Calculated properties

When rhombohedral Hf3N8Si3 (R3) is calculated with DFT (PBE) (remark: doubtful), the electron effective mass m* is 1.06 m₀.
We ran DFT (PBE) on hexagonal BGaP2 (P-6m2) and found that its electron effective mass m* is 0.24 m₀.
When InAlO3 (I4/mcm) is calculated with mBJ, the electron effective mass m* is 0.31 m₀.
When 2H-tungsten(IV) selenide (P6_3/mmc) is calculated with r²SCAN+rVV10, the electron effective mass m* is 0.50 m₀.
We ran DFT (PBE) on RbOH (Cmcm) (+1% biaxial strain in the (001) plane) and found that its electron effective mass m* is 0.48 m₀.
We ran DFT (PBEsol) on trigonal C4HfSi3 (P3m1) and found that its electron effective mass m* is 0.42 m₀.
We ran DFT-LDA on tetragonal Al2F9In (P4/mmm) (under 3 GPa) and found that its electron effective mass m* is 0.68 m₀.
We ran rev-vdW-DF2 on tetragonal CdMoO6Te (P-42_1m) (biaxial ε_∥ = +2.4%, (001) plane) and found that its electron effective mass m* is 1.86 m₀.